PBEsol predicts that a neutral vacant Ti site (VTi) (6-fold site) in hexagonal Ti<sub>3</sub>GeN<sub>2</sub> (space group P6<sub>3</sub>/mmc, #194) (48-atom cell, chemical potentials of the pure elements) has a formation enthalpy of 3.97 eV. LDA predicts that a neutral vacant Ga site (VGa) (site 3 of 4) in rhombohedral Ga<sub>8</sub>NAs<sub>7</sub> (space group R3, #146) (32-atom cell, chemical potentials of the pure elements) (remark: doubtful: it includes the strain energy of another functional's geometry) has a formation enthalpy of 1.80 eV. LDA gives a neutral Pt-on-Sc antisite in ScPt2Zn (space group I-4m2) (36-atom cell, from the pure elements) (remark: doubtful: it includes the strain energy of another functional's geometry) a formation enthalpy of 3.25 eV. HSE06 predicts that a neutral vacant Ti site (VTi) in orthorhombic TiSi<sub>4</sub>C<sub>5</sub> (space group Imm2, #44) (50-atom cell, chemical potentials of the pure elements) has a formation enthalpy of 7.03 eV.